the gas-phase dissociation SnMeCl2 → SnCl2 + CH3 was studied in B2GP-PLYP-D3(BJ)//ωB97X-D3(BJ) (remark: not checked against measurements), where its bond dissociation energy at 0 K equals 0.86 eV.
Within HSE06-D3(BJ)//r²SCAN+rVV10, the reaction Fe* + 2 Cl* + H2(g) → Fe vacancy + FeHCl(g) + HCl(g) at a top Fe atom (originally bonded to 5 Cl) on FeCl2(10-14) (1.50 nm² cell) (remark: r2SCAN+rVV10 missed its lab check on which materials etch; includes a rearrangement of the surface; the vacancy's form may be peculiar to r2SCAN+rVV10) is found to have an overall reaction energy per atom removed of 5.15 eV.
Within harmonic transition-state theory on r²SCAN+rVV10//rev-vdW-DF2, CH3C(O)2CC(CH)O* → CH3C(O)O* + CHC(C)O* on Ru(10-15) (remark: the same calculation in rev-vdW-DF2 missed its lab check on barriers) is found to have a log10 of the forward rate constant in s⁻¹ (200 °C) of 6.2, a log10 of the forward rate constant in s⁻¹ (300 °C) of 7.5, a log10 of the forward rate constant in s⁻¹ (400 °C) of 8.4 and a log10 of the backward rate constant in s⁻¹ (300 °C, per site at unit coverages) of -3.9.
Within transition-state theory on r²SCAN-D4//PBE0-D3(BJ), the gas-phase reaction BH2(NiPr2) → BH3 + iPrN=CMe2 (remark: not checked against measurements; the saddle lies below the separated products) is found to have a log10 of the high-pressure rate constant in s⁻¹ (200 °C) of -6.1, a log10 of the high-pressure rate constant in s⁻¹ (300 °C) of -2.3 and a log10 of the high-pressure rate constant in s⁻¹ (400 °C) of 0.1.
Within DFT (r2SCAN), an O atom (bonded to 1 In, 1 Ga and 2 Zn; to 2 In and 1 Zn without the defect; 2.60 Å from the defect) at interstitial H (charge -1; as a hydroxyl; nearest metals Ga at 2.4 Å, Ga at 2.5 Å, Zn at 2.5 Å, Ga at 2.6 Å and In at 2.7 Å) in amorphous InGaZnO4 (cooled at 3 K/ps) (remark: not checked against measurements; a learned potential made the glass; metals trap two of the electrons, and in HSE06 such forms are almost never as stable as charge +1; includes a lasting rearrangement of the glass; without the cell's charged background, about 0.2 eV higher per unit of positive charge; with the core hole its sign may differ) is found to have an initial-state O 1s binding-energy shift (relative to its element's mean in the defect-free film) of -0.49 eV and an initial-state O 1s binding-energy shift (relative to the same atom without the defect) of -0.06 eV.
Within r²SCAN+rVV10, the reaction Hf(NMe2)4 → C8H23HfN4* + H* (by C-H scission; Hf(NMe2)4 = tetrakis(dimethylamido)hafnium) at a full inhibitor layer of pyridine (bound by pyridine → C5H4N* + ½ H2; 4.6 per nm²) on bare Mo(110) (1.54 nm² cell) is found to have a reacting C-H distance at the transition state of 1.79 Å, a reacting H-Mo distance at the transition state of 2.02 Å and a reacting C-Mo distance at the transition state of 3.85 Å.
layered hexagonal (held flat) AlN with Er on 50% of the cation sites (stress-free, one quasi-random Al24Er24N48 cell) was studied in DFT (LDA) (remark: not checked against measurements), where its energy relative to the wurtzite phase equals 106.9 meV per formula unit.
the gas-phase dissociation Si2Me6 → SiMe2(SiMe3) + CH3 was studied in CCSD(T)//ωB97X-D3(BJ) (remark: not checked against measurements), where its bond dissociation energy at 0 K equals 3.74 eV.
Within DFT (LDA), antipolar o-HfO2 (Pbca) doped with 6.25 cat.% Al and with F on 3.12% of the anion sites (stress-free, one quasi-random Hf30Al2O62F2 cell) (remark: not checked against measurements) is found to have a shortest edge of the pseudocubic cell of 4.937 Å, a middle edge of the pseudocubic cell of 4.994 Å and a longest edge of the pseudocubic cell of 5.145 Å.
An In atom (bonded to 5 O; to 6 O without the defect; 2.24 Å from the defect) at an O vacancy (charge 0; the missing O was bonded to 3 In and 1 Zn; nearest metals Zn at 1.6 Å, In at 2.0 Å, In at 2.2 Å, In at 2.4 Å and In at 3.6 Å) in amorphous indium gallium zinc oxide with an atomic ratio of In:Ga:Zn = 5:1:3 was studied in HSE06 on r²SCAN geometries (remark: such values missed their lab check, which had only other elements; a learned potential made the glass; it may ionize in a larger cell), where its quadrupole coupling C_Q of ¹¹⁵In equals -226 MHz.
HfO2 + 6.25 at.% In + 6.25 at.% Ta (cation basis), orthorhombic Pbca, antipolar (stress-free, one quasi-random Hf28In2Ta2O64 cell) was studied in r²SCAN+rVV10, where its effective coordination number of In equals 6.8, its mean bond length of In equals 2.202 Å, its effective coordination number of Hf equals 6.8, its mean bond length of Hf equals 2.133 Å, its effective coordination number of Ta equals 6.8 and its mean bond length of Ta equals 2.051 Å.
the Σ53 (6-41)[11-2] symmetric tilt grain boundary in bcc W was studied in DFT (PBEsol) (remark: the same calculation in r2SCAN missed its lab check), where its grain boundary energy equals 2.756 J/m².